Crystal & Case & Method & Remark & Dissociation energy ΔE_diss (intact molecule → two hydroxyls) [eV] \\
\hline
one incorporated water molecule, molecular or as an OH pair, in amorphous In-Ga-O with atomic ratio In:Ga = 1:5 & at a site beside a void where it rests at charge 0 as two hydroxyls, with O bonded to Ga at 1.97 Å, Ga at 2.12 Å, and O bonded to Ga at 1.93 Å, In at 2.17 Å & HSE06 & a learned potential made the glass; not checked against measurements, and a related check on crystals missed; one site in one model & -0.16 \\